* rutile TiO2 (P42/mnm), Mo on Ti's site, charge 0, spin 1, about C2h symmetry, nucleus: Ti with 6 O at 1.93 to 2.00 Å, 3.59 Å from the atom with the most spin, mean of 2 alike: DD-PBE0 on HSE06 geometries integrated spin magnetization in the atom's Voronoi volume 0.021 electrons